Computed values

HISS predicts that V$_{\mathrm{Sb}}^{×}$ (site 1 of 2) in Al$_6$PAs$_3$Sb$_2$ (P3m1, no. 156) (48-atom cell) (remark: doubtful) has a total spin moment per cell of 0.500 μB and a largest atomic spin magnetic moment of 0.062 μB.

MS2 gives Fe$_{\mathrm{Si}}$ in Mg$_2$SiO$_4$ (P-3m1, no. 164) (1 in 6) a total spin moment per cell of 2 μB and a largest atomic spin magnetic moment of 1.497 μB.

r²SCAN predicts that Al$_{\mathrm{Si}}$ in CuInSiO$_4$ (Imma, no. 74) (1 in 6) has a total spin moment per cell of 1 μB and a largest atomic spin magnetic moment of 0.243 μB.

PBEsol gives C$_{\mathrm{O}}$ (site 3 of 3) in double perovskite MgLa$_2$TiO$_6$ (1 in 24) a total spin moment per cell of 2 μB and a largest atomic spin magnetic moment of 1.001 μB.

optB86b-vdW gives Ru$_{\mathrm{Ti}}$ in tetragonal perovskite PbTiO$_3$ (1 in 8) a total spin moment per cell of 2.001 μB and a largest atomic spin magnetic moment of 1.285 μB.

r2SCAN+rVV10 gives V$_{\mathrm{F}}^{×}$ (1-fold site) in Pb$_7$F$_{12}$Cl$_2$ (P-6, no. 174) (42-atom cell) a total spin moment per cell of 1 μB and a largest atomic spin magnetic moment of 0.102 μB.

HISS predicts that Cr$_{\mathrm{Te}}^{×}$ (next to 2 Cr and 1 V) in InCr$_3$VTe$_8$ (R3m, no. 160) (26-atom cell) has a total spin moment per cell of 28 μB and a largest atomic spin magnetic moment of 3.966 μB.

LDA predicts that a neutral Sn interstitial in Cs2SnHgBr6 (Fm-3m) (40-atom cell) (remark: doubtful: the moment doesn't fit the electron count, so bands are partly filled on this k-mesh) has a total spin moment per cell of 1 μB and a largest atomic spin magnetic moment of 0.919 μB.

HSE06 gives V$_{\mathrm{Se}}^{×}$ (site 2 of 4) in Mo$_4$SSe$_4$Te$_3$ (Cm, no. 8) (24-atom cell) (remark: doubtful) a total spin moment per cell of 0.500 μB and a largest atomic spin magnetic moment of 0.481 μB.

r2SCAN+D3(BJ)-ATM gives Ta$_{\mathrm{Cd}}$ in zincblende CdTe (F-43m, no. 216) (1 in 16) (remark: doubtful: the moment doesn't fit the electron count, so bands are partly filled on this k-mesh) a total spin moment per cell of 2.75 μB and a largest atomic spin magnetic moment of 1.548 μB.

PBEsol gives Re substituting for Nb in wolframite-type ScNbO4 (P2/c) (1 in 4) a total spin moment per cell of 2 μB and a largest atomic spin magnetic moment of 0.939 μB.

r²SCAN gives O substituting for N (site 3 of 3) in B3N2P (C222) (1 in 8) a total spin moment per cell of 1 μB and a largest atomic spin magnetic moment of 0.125 μB.

DD-RSH-CAM predicts that P$_{\mathrm{Se}}$ (site 2 of 6) in Mg$_3$CdZn$_2$Se$_6$ (Cm, no. 8) (1 in 18) has a total spin moment per cell of 1 μB and a largest atomic spin magnetic moment of 0.302 μB.

PBEsol gives Cd substituting for V in Ca3VN3 (Cmcm) (1 in 4) a total spin moment per cell of 1 μB and a largest atomic spin magnetic moment of 0.281 μB.

PBEsol predicts that Zn$_{\mathrm{Ta}}$ in β-TaNO (P2$_1$/c, no. 14) (1 in 8) has a total spin moment per cell of 1 μB and a largest atomic spin magnetic moment of 0.240 μB.

r2SCAN+D3(BJ)-ATM gives Br substituting for O in geikielite (MgTiO3) (R-3) (1 in 24) a total spin moment per cell of 1 μB and a largest atomic spin magnetic moment of 0.370 μB.